Simulation summary

Formula & Case & Method & Remark & Segregation energy from a substitutional site in bulk RuAl (negative if bound) (most stable site) [eV] \\
\hline
Sn substituting for Ru at the Σ5 (310)[001] symmetric tilt grain boundary in CsCl-type RuAl & one solute atom per 0.84 nm² & r2SCAN & not checked against measurements & -0.97 \\